Computed values

transition-state theory on HSE06-D3(BJ)//r²SCAN+rVV10 predicts that the reaction MoO2Br* + H2 → MoHOBr(OH)* on O-MoO2Br*-bearing amorphous HfO2 surface with 6.7 OH per nm², made by O-H* + MoO2Br2 → O-MoO2Br* + HBr (1.19 nm² cell, gas at 10 Pa) (remark: not checked against measurements; one patch of a glass that a learned potential made; with estimated vibrations) has a log10 of the rate constant of the reaction from the adsorbed state in s⁻¹ (250 °C) of -4.5.
transition-state theory on r²SCAN+rVV10 predicts that the reaction TaCl5 → TaCl4* + Cl* at a full inhibitor layer of butanethiol (bound by BuSH → C4H9S* + ½ H2; 6.1 per nm²) on clean W(110) (1.48 nm² cell, gas at 10 Pa) (remark: not checked against measurements; a higher saddle may lie on the way; an unconfirmed saddle; the inhibitors move aside, over an unknown barrier; the product can fall back, so it assumes a further step that takes 1 s; with estimated vibrations) has a log10 of the net rate per site in s⁻¹, ignoring competing reactions (250 °C) of -30.2, a log10 of the net rate per site in s⁻¹, ignoring competing reactions (400 °C) of -26.6 and a log10 of the net rate per site in s⁻¹, ignoring competing reactions (550 °C) of -24.3.
transition-state theory on r²SCAN+rVV10 predicts that the reaction O-[C5H10F3Si]* + MoO2Cl2 → O-MoOCl2(O[C5H10F3Si])* at a full inhibitor layer of (dimethylamino)dimethyl(3,3,3-trifluoropropyl)silane (bound by SiMe2(C2H4CF3)(NMe2) + H* → SiC5H10F3* + C2H7N; 2.1 per nm²) on amorphous SiO2 with 4.1 OH/nm² (1.45 nm² cell, gas at 10 Pa) (remark: not checked against measurements; an unconfirmed saddle; one patch of a glass that a learned potential made; the product can fall back, so it assumes a further step that takes 1 s; the slab has a lower form; with estimated vibrations) has a log10 of the net rate per site in s⁻¹, ignoring competing reactions (250 °C) of -14.1, a log10 of the net rate per site in s⁻¹, ignoring competing reactions (400 °C) of -11.7 and a log10 of the net rate per site in s⁻¹, ignoring competing reactions (550 °C) of -12.0.
optB88-vdW//r²SCAN+rVV10 gives the reaction C8H18O3P* + H2 → OctPO3H2 + H* at a full inhibitor layer of octylphosphonic acid (bound by OctPO3H2 → PC8H18O3* + ½ H2; 5.4 per nm²) on clean Cu(111) (1.48 nm² cell) (remark: r2SCAN+rVV10 missed its lab check on layers' densities and losses; a higher saddle may lie on the way) a transition-state energy (relative to the separated reactants) of 1.04 eV and a largest barrier from a minimum on the path itself of 0.63 eV.
transition-state theory on optB88-vdW//r²SCAN+rVV10 gives Co(CO)3(NO) adsorbed on a full inhibitor layer of aniline (bound by aniline → C6H6N* + ½ H2; 4.5 per nm²), less one molecule per cell, on bare TiN(100) surface (1.78 nm² cell) (remark: not checked against measurements; it binds more strongly between the inhibitors; rates may be too high at low temperature; with estimated vibrations) a Arrhenius activation energy of molecular desorption (250 °C) of 0.48 eV, a log10 of the rate constant of molecular desorption in s⁻¹ (150 °C) of 11.0, a log10 of the rate constant of molecular desorption in s⁻¹ (250 °C) of 12.1 and a log10 of the rate constant of molecular desorption in s⁻¹ (350 °C) of 12.8.
transition-state theory on r²SCAN+rVV10 predicts that the reaction Ru(CO)3(C4H5)* + H2 → Ru(CO)2(C4H5)(H2)* + CO on wurtzite CoO(0001) with 5.7 bridging OH per nm² (a model of cobalt's native oxide), carrying the product of Ru(tmm)(CO)3 → C7H5O3Ru* + H* (by C-H scission, and then H2O leaves to the gas, taking the surface's OH with it) (1.40 nm² cell, gas at 10 Pa) (remark: not checked against measurements; a lower path may exist; the precursor's own reaction is doubtful) has a Arrhenius activation energy of the reaction from the adsorbed state (250 °C) of 1.86 eV, a log10 of the prefactor of the reaction from the adsorbed state in s⁻¹ (250 °C) of 11.1, a log10 of the rate constant of the reaction from the adsorbed state in s⁻¹ (250 °C) of -6.8, a log10 of the reverse rate constant in s⁻¹ (250 °C) of 8.4 and a log10 of the reaction probability per collision (250 °C) of -17.9.
transition-state theory on HSE06-D3(BJ)//r²SCAN+rVV10 gives the reaction Ru(dmbd)(CO)2* + H2 → Ru(dmbd)(CO)(H2)* + CO on amorphous MoO3 with 4.1 OH per nm² (a model of molybdenum's native oxide), carrying the product of Ru(dmbd)(CO)3 → Ru(dmbd)(CO)2* + CO (1.46 nm² cell, gas at 10 Pa) (remark: not checked against measurements; from a constrained structure, not a true saddle; its electronic state is in doubt; one patch of a glass that a learned potential made; the precursor's own reaction is doubtful; with estimated vibrations) a log10 of the rate constant of the reaction from the adsorbed state in s⁻¹ (250 °C) of 2.3.
r²SCAN+rVV10 predicts that MoCl5 adsorbed on hydroxylated rutile-type SnO2(110) with 4.7 μ1-OH and 4.7 μ2-OH per nm² (1.29 nm² cell) (remark: includes a surface proton's move; sensitive to the slab's thickness) has a shortest distance from the molecule's Mo to the surface's O of 1.79 Å, a shortest distance from the molecule's Cl to the surface's H of 1.93 Å, an elongation of the molecule's most stretched Mo-Cl bond on adsorption of 10 % and a net Bader charge of the adsorbed molecule of -0.47 e.
transition-state theory on r²SCAN+rVV10 gives the reaction Ru(EtCp)(dmpd) → C14H19Ru* + H* (by C-H scission, on the surface's metal atoms; Ru(EtCp)(dmpd) = (2,4-dimethylpentadienyl)(ethylcyclopentadienyl)ruthenium) on bare cubic TaN(100), distorted (1.54 nm² cell, gas at 10 Pa) (remark: this method missed its lab check on sticking probabilities; a higher saddle may lie on the way; a structure isn't fully relaxed; its electronic state is in doubt; other bonds change too; the ideal slab's distortion is peculiar to this cell) a log10 of the reverse rate constant in s⁻¹ (250 °C) of 3.6 and a log10 of the reaction probability per collision (250 °C) of 0.0.
optB88-vdW//r²SCAN+rVV10 predicts that the reaction Si-H* + Ru(dmbd)(CO)3 → Si-Ru(CO)3(dmbd·H)* (Ru(dmbd)(CO)3 = tricarbonyl(2,3-dimethylbutadiene)ruthenium) on (0001)-oriented β-Si3N4 surface exposing 6.0 Si-H sites/nm² and 6.0 NH sites/nm² (1.50 nm² cell) (remark: r2SCAN+rVV10 missed its lab check on barriers) has an activation barrier (from the adsorbed state) of 2.04 eV and a transition-state energy (relative to the separated reactants) of 1.28 eV.
transition-state theory on rev-vdW-DF2//r²SCAN+rVV10 predicts that the reaction C6H9* + H2O → BuCCH + OH* at a full inhibitor layer of 1-hexyne (bound by BuCCH → C6H9* + ½ H2; 6.3 per nm²) on clean Ru(0001) (1.57 nm² cell, gas at 10 Pa) (remark: r2SCAN+rVV10 missed its lab check on layers' densities and losses; a higher saddle may lie on the way; a lower path may exist) has a Arrhenius activation energy of the reaction from the adsorbed state (250 °C) of 1.21 eV, a log10 of the rate constant of the reaction from the adsorbed state in s⁻¹ (250 °C) of -2.0 and a log10 of the reaction probability per collision (250 °C) of -16.4.
transition-state theory on ωB97M-V//r²SCAN+rVV10 predicts that the reaction Si-H* + Si3H8 → Si-SiH(SiH3)2* + H2 on Si0.5Ge0.5(100)-(2×1):H (1 H per dimer atom) (1.22 nm² cell, gas at 10 Pa) (remark: r2SCAN+rVV10 missed its lab check on sticking probabilities; one random arrangement of the alloy; with estimated vibrations) has a log10 of the net rate per site in s⁻¹, ignoring competing reactions (150 °C) of -22.8, a log10 of the net rate per site in s⁻¹, ignoring competing reactions (250 °C) of -18.4, a log10 of the net rate per site in s⁻¹, ignoring competing reactions (350 °C) of -15.4 and a log10 of the net rate per site in s⁻¹, ignoring competing reactions (450 °C) of -13.2.
transition-state theory on r²SCAN+rVV10 predicts that the reaction [C4H9O3P]H* + HfCl4 → [C4H9O3P]HfCl3* + HCl at a full inhibitor layer of butylphosphonic acid (bound by BuPO3H2 + OH* → PC4H10O3* + H2O; 1.4 per nm²), less one molecule per cell, on amorphous WO3 surface bearing 4.1 OH groups per square nanometer, a model of the native oxide on W metal (1.46 nm² cell, gas at 10 Pa) (remark: not checked against measurements; one patch of a glass that a learned potential made; with estimated vibrations) has a Arrhenius activation energy of the reaction from the adsorbed state (250 °C) of 0.31 eV, a log10 of the prefactor of the reaction from the adsorbed state in s⁻¹ (250 °C) of 13.1, a log10 of the rate constant of the reaction from the adsorbed state in s⁻¹ (250 °C) of 10.2, a log10 of the reverse rate constant in s⁻¹ (250 °C) of 12.0, a Arrhenius activation energy of desorption of the gaseous product (250 °C) of 0.32 eV and a log10 of the prefactor of desorption of the gaseous product in s⁻¹ (250 °C) of 15.9.
transition-state theory on optB88-vdW//r²SCAN+rVV10 gives the reaction MoCl5 → MoCl4* + Cl* on Ge(100) (2×1) reconstructed surface with every dimer atom capped by one H (1.28 nm² cell, gas at 10 Pa) (remark: r2SCAN+rVV10 missed its lab check on sticking probabilities; a lower path may exist; an electron probably moves on adsorption; with estimated vibrations) a log10 of the rate constant of the reaction from the adsorbed state in s⁻¹ (250 °C) of 2.7.
HSE06-D3(BJ)//r²SCAN+rVV10 gives the reaction Ru(chd)(CO)2* + H2 → RuH(CO)2(chd·H)* on AlN(0001), with NH2 on three in four of the top Al atoms and NH3 on the rest, carrying the product of Ru(chd)(CO)3 → Ru(chd)(CO)2* + CO (1.00 nm² cell) (remark: not checked against measurements; the polar slab has an unscreened field; the surface rearranged as it relaxed) an activation barrier (from the adsorbed state) of 0.47 eV, a transition-state energy (relative to the separated reactants) of 0.21 eV and a reaction energy (from the separated reactants to the adsorbed products) of -0.68 eV.
ωB97M-V//r²SCAN+rVV10 predicts that the reaction Ge2H6 → GeH2(GeH3)* + H* (opening one of the surface's Si-Si bonds) on Si(110) covered by a monolayer of hydrogen (one atom bound to each uppermost Si) (1.25 nm² cell) (remark: not checked against measurements; other bonds change too) has a reaction energy (from the separated reactants to the adsorbed products) of 0.49 eV.
transition-state theory on r²SCAN+rVV10 gives (cyclopentadienyl)tris(dimethylamido)hafnium adsorbed on hydroxylated (0001) surface of hexagonal La2O3 with 10.0 OH groups per nm² (1.20 nm² cell) (remark: not checked against measurements; includes a rearrangement of the surface; the slab has a lower form; the surface has many forms, and lower ones may exist) a Arrhenius activation energy of molecular desorption (250 °C) of 1.31 eV, a log10 of the prefactor of molecular desorption in s⁻¹ (250 °C) of 23.0, a log10 of the rate constant of molecular desorption in s⁻¹ (150 °C) of 7.4, a log10 of the rate constant of molecular desorption in s⁻¹ (250 °C) of 10.4 and a log10 of the rate constant of molecular desorption in s⁻¹ (350 °C) of 12.4.
transition-state theory on optB88-vdW//r²SCAN+rVV10 predicts that the reaction C3H9OSi* + H* → C3H10OSi at a full inhibitor layer of (dimethylamino)trimethylsilane (bound by SiMe3(NMe2) + H* → SiC3H9* + C2H7N; 2.8 per nm²) on OH-terminated wurtzite ZnO(0001) with a bridging hydroxyl density of 5.6 nm⁻² (1.44 nm² cell) (remark: r2SCAN+rVV10 missed its lab check on layers' densities and losses; the polar slab has an unscreened field; the saddle may be that of another motion) has a log10 of the net rate per site in s⁻¹, ignoring competing reactions (150 °C) of -12.4, a log10 of the net rate per site in s⁻¹, ignoring competing reactions (250 °C) of -6.5, a log10 of the net rate per site in s⁻¹, ignoring competing reactions (350 °C) of -2.6 and a log10 of the net rate per site in s⁻¹, ignoring competing reactions (450 °C) of 0.2.
transition-state theory on rev-vdW-DF2//r²SCAN+rVV10 (no better than guessing on published processes) gives the initial uptake of tetrakis(ethylmethylamido)hafnium with no inhibitor on disordered RuO2 layer on Ru(0001) with 3.8 OH per nm² (a model of ruthenium's native oxide) versus amorphous SiO2 with 4.1 OH per nm² (precursor at 10 Pa) (remark: this method missed its lab check on sticking probabilities; first steps on ideal surfaces, not a film's selectivity; one patch of a glass that a learned potential made; the slab has a lower form; this approach missed its lab check on selectivity; uptake on SiO2 may be too high; uptake on oxidised Ru may be too high) a log10 of the uptake rate on oxidised Ru over that on SiO2 (150 °C) of 0.0, a log10 of the uptake rate on oxidised Ru over that on SiO2 (250 °C) of 0.0 and a log10 of the uptake rate on oxidised Ru over that on SiO2 (350 °C) of 0.0.
transition-state theory on ωB97M-V//r²SCAN+rVV10 predicts that the reaction Mo(MeCp)(CO)2(NO) → Mo(CO)2(NO)* + MeCp* (Mo(MeCp)(CO)2(NO) = dicarbonyl(methylcyclopentadienyl)(nitrosyl)molybdenum) on amorphous Ta2O5 with 4.7 OH/nm² (1.27 nm² cell, gas at 10 Pa) (remark: r2SCAN+rVV10 missed its lab check on sticking probabilities; one patch of a glass that a learned potential made; the product can fall back, so it assumes a further step that takes 1 s; the saddle may be that of another motion; the slab has a lower form; with estimated vibrations) has a log10 of the net rate per site in s⁻¹, ignoring competing reactions (150 °C) of -12.6, a log10 of the net rate per site in s⁻¹, ignoring competing reactions (250 °C) of -11.3, a log10 of the net rate per site in s⁻¹, ignoring competing reactions (350 °C) of -11.9 and a log10 of the net rate per site in s⁻¹, ignoring competing reactions (450 °C) of -12.3.
transition-state theory on optB88-vdW//r²SCAN+rVV10 gives the reaction C6H9* + H2O → hexyne + OH* at a full inhibitor layer of 3-hexyne (bound by hexyne → C6H9* + H*; 2.6 per nm²) on bare C54-TiSi2(001) (1.57 nm² cell, gas at 10 Pa) (remark: r2SCAN+rVV10 missed its lab check on layers' densities and losses; the slab has a lower form; with estimated vibrations) a Arrhenius activation energy of the reaction from the adsorbed state (250 °C) of 0.19 eV, a log10 of the rate constant of the reaction from the adsorbed state in s⁻¹ (250 °C) of 10.0, a log10 of the reverse rate constant in s⁻¹ (250 °C) of 4.4, a Arrhenius activation energy of desorption of the gaseous product (250 °C) of 1.72 eV, a log10 of the rate constant of desorption of the gaseous product in s⁻¹ (250 °C) of 2.8 and a log10 of the reaction probability per collision (250 °C) of -6.0.
ωB97M-V//r²SCAN+rVV10 predicts that the reaction SiMe2(NMe2)2 → SiMe2(NMe2)* + NMe2* (with one of the surface's OH pulled off it and onto the Si in the product's settled form, so that the unit has no bond to the surface; SiMe2(NMe2)2 = bis(dimethylamino)dimethylsilane) on amorphous Al2O3 with 7.2 OH per nm² (1.11 nm² cell) (remark: r2SCAN+rVV10 missed its lab check on barriers; one patch of a glass that a learned potential made; other bonds change too; the saddle covers only part of the step; the slab has a lower form) has an activation barrier (from the adsorbed state) of 1.79 eV and a transition-state energy (relative to the separated reactants) of 0.27 eV.
rev-vdW-DF2//r²SCAN+rVV10 predicts that MoF6 adsorbed on a full inhibitor layer of (dimethylamino)trimethylsilane (bound by SiMe3(NMe2) → SiC5H14N* + ½ H2; 2.0 per nm²) on bare Mo(110) (1.54 nm² cell) (remark: not checked against measurements) has a molecular adsorption energy (negative if bound) of -2.00 eV.
transition-state theory on ωB97M-V//r²SCAN+rVV10 gives the reaction Ru(acac)(CO)2* + H2 → RuH(CO)2* + Hacac on hydroxylated monoclinic ZrO2(-111), with 4.5 bridging OH per nm², carrying the product of Ru(acac)2(CO)2 → Ru(acac)(CO)2* + acac* (1.33 nm² cell, gas at 10 Pa) (remark: not checked against measurements; a higher saddle may lie on the way; the precursor's own reaction is doubtful) a Arrhenius activation energy of the reaction from the adsorbed state (250 °C) of 1.41 eV, a log10 of the rate constant of the reaction from the adsorbed state in s⁻¹ (250 °C) of -3.3, a log10 of the reverse rate constant in s⁻¹ (250 °C) of 12.1 and a log10 of the reaction probability per collision (250 °C) of -15.8.